First-principles data

gaseous WCl5(NMe3) (name: pentachloro(trimethylamine)tungsten) was studied in ωB97X-D3(BJ), where its largest Cl-W-N angle equals 176 degrees.